Task: estimate the SevenNet-0 (machine-learned potential) result for a neutral Gd vacancy in CaGd2O4 (Fd-3m) (28-atom cell, from the pure elements).
Answer: E_f 11.56 eV

Task: estimate the LDA result for a neutral H interstitial defect in orthorhombic BaHfSe3 (Cmcm) (30 atoms per supercell, pure elements as reference) (remark: doubtful: it includes the strain energy of another functional's geometry).
Answer: E_f 0.55 eV

Q: What does r2SCAN+rVV10 give for a neutral Se vacancy (site 1 of 4) in Ta2NbMoSe8 (P-6m2) (36-atom cell, from the pure elements)?
A: The E_f is 3.51 eV.

Q: What does HSE give for a neutral Pd-on-In antisite defect in tetragonal RhPdIn2 (P4/mmm) (32 atoms per supercell, pure elements as reference) (remark: doubtful: it includes the strain energy of another functional's geometry)?
A: The E_f is 0.21 eV.

Task: estimate the SCAN+rVV10 result for a neutral P monovacancy in trigonal AsP (P3m1) (As-rich limit, 36-atom supercell) (remark: doubtful: it includes the strain energy of another functional's geometry).
Answer: E_f 1.71 eV

Task: estimate the r²SCAN result for a neutral Ga monovacancy (site 5 of 6) in triclinic Ga6N2PAs3 (P1) (24 atoms per supercell, pure elements as reference).
Answer: E_f 3.05 eV

Q: What does HSE give for a neutral Al monovacancy in trigonal Ni3Cu2Al (P-3) (36 atoms per supercell, pure elements as reference) (remark: doubtful: it includes the strain energy of another functional's geometry)?
A: The E_f is 1.35 eV.

Q: What does GGA-PBEsol give for a neutral Ru monovacancy in tetragonal Sc4RuIr3 (I4/mmm) (32 atoms per supercell, pure elements as reference)?
A: The E_f is 1.35 eV.